First-principles data

SnTi3 (Pm-3m, #221), -1.6% (001) biaxial strain by HSE06 → average DOS within approximately ±0.2 eV of the Fermi level 0.766 states/eV per atom, average Fermi velocity 2.627 10⁵ m/s, E_strain 2.437 meV/atom, direction-averaged in-plane stress σip (positive for tension) -1.810 GPa
SnAu2Ba2 (Immm, #71), +1.5% (100) biaxial strain by HSE06 → average DOS within approximately ±0.2 eV of the Fermi level 0.262 states/eV per atom, E_strain 2.861 meV/atom, direction-averaged in-plane stress σip (positive for tension) 0.877 GPa
Pt2TaMg (P4/mmm, #123) by r²SCAN → average DOS within approximately ±0.2 eV of the Fermi level 0.348 states/eV per atom, average Fermi velocity 6.899 10⁵ m/s, G_VRH 93.82 GPa, Young's modulus (Voigt–Reuss–Hill average) 240.0 GPa, c11 336.3 GPa, c12 90.12 GPa
ordered Sn0.5Ge0.2Si0.3 (Imm2, #44) by LDA → average DOS within approximately ±0.2 eV of the Fermi level 0.083 states/eV per atom
Cu4PdSb (F-43m, #216), applied [001]–[110] shear of +1.12% by PBEsol → average DOS within approximately ±0.2 eV of the Fermi level 0.395 states/eV per atom, E_strain 0.239 meV/atom, tangential stress 0.523 GPa
BiInSb2Se6 (Imm2) by PBEsol (remark: doubtful) → average DOS within approximately ±0.2 eV of the Fermi level 0.401 states/eV per atom
BiSr2Br2 (I4/mmm, #139) by HSE06 (remark: doubtful) → average DOS within approximately ±0.2 eV of the Fermi level 0.245 states/eV per atom
CoRuLaAs2 (I-4m2, #119) by LDA → average DOS within approximately ±0.2 eV of the Fermi level 0.566 states/eV per atom
InY2CaC (P4/mmm, #123) by LDA (VWN) → average DOS within approximately ±0.2 eV of the Fermi level 0.970 states/eV per atom
Ni5Ir (Cmmm, #65), (010) in-plane biaxial strain of -2.25%, no out-of-plane cell relaxation by BEEF-vdW → average DOS within approximately ±0.2 eV of the Fermi level 1.551 states/eV per atom, spin polarisation near the Fermi level -39.38 %, largest on-site spin moment 0.625 μ_B
CuAgPS4 (I-4, #82) by r²SCAN+rVV10 → average DOS within approximately ±0.2 eV of the Fermi level 0.633 states/eV per atom
AlNiRuTi (F-43m, #216) by r²SCAN+rVV10 (remark: doubtful: the average over energy may be far from the value at the Fermi level itself, and can even change the other way) → average DOS within approximately ±0.2 eV of the Fermi level 0.712 states/eV per atom
Al3Mn5 (Im-3m, #229) by LDA (VWN) → average DOS within approximately ±0.2 eV of the Fermi level 1.458 states/eV per atom, spin polarisation near the Fermi level -25.26 %, largest on-site spin moment 2.217 μ_B
Ti2CuAl (Pmmm) by HSE12 → average DOS within approximately ±0.2 eV of the Fermi level 0.548 states/eV per atom, average Fermi velocity 4.731 10⁵ m/s
AgTiZr2 (P42/mmc, #131) by PBEsol → average DOS within approximately ±0.2 eV of the Fermi level 1.313 states/eV per atom, G_VRH 46.94 GPa, Young's modulus (Voigt–Reuss–Hill average) 124.1 GPa, c11 207.0 GPa, c12 71.35 GPa, c13 67.99 GPa
TiLaSi3 (P63/mmc, #194) by TPSS (remark: doubtful) → average DOS within approximately ±0.2 eV of the Fermi level 0.274 states/eV per atom
NiCoZrHf (Amm2, #38), (001) in-plane biaxial strain of +2%, no out-of-plane cell relaxation by PBEsol → average DOS within approximately ±0.2 eV of the Fermi level 0.800 states/eV per atom, average Fermi velocity 3.075 10⁵ m/s, E_strain 11.91 meV/atom, direction-averaged in-plane stress σip (positive for tension) 5.860 GPa
Pt2Se3Te (P3m1), +2% uniaxial strain along [1-100] by rVV10 → average DOS within approximately ±0.2 eV of the Fermi level 0.328 states/eV per atom, E_strain 2.975 meV/atom, stress along the uniaxial loading direction (positive for tension) 2.110 GPa
CuRu2NbW2 (P4mm, #99) by WC → average DOS within approximately ±0.2 eV of the Fermi level 0.972 states/eV per atom
V2YGe2 (I4/mmm, #139) by AM05 → average DOS within approximately ±0.2 eV of the Fermi level 0.414 states/eV per atom
YC6 (R-3m), on the lattice of CaC6 by HSE06 → average DOS within approximately ±0.2 eV of the Fermi level 0.192 states/eV per atom
B2 MnZn, cell parameters taken from TaMn by LAK → average DOS within approximately ±0.2 eV of the Fermi level 0.404 states/eV per atom, average Fermi velocity 7.767 10⁵ m/s, spin polarisation near the Fermi level -32.68 %, largest on-site spin moment 3.946 μ_B; vs observed: unstrained Mn0.50Zn0.50 (alloy, β1, CsCl type, Pm-3m): ordered moment 3.4 μB (for Mn, canted, total Mn moment, neutron diffraction)
Ti2AgCuAl2 (P-6m2) by PBEsol → average DOS within approximately ±0.2 eV of the Fermi level 0.954 states/eV per atom, G_VRH 64.50 GPa, Young's modulus (Voigt–Reuss–Hill average) 165.4 GPa, c11 237.4 GPa, c12 90.39 GPa, c13 81.56 GPa
Mo2O3 (R-3c, #167), uniaxial [11-20] strain of +1.5%, laterally clamped by optB86b-vdW → average DOS within approximately ±0.2 eV of the Fermi level 0.160 states/eV per atom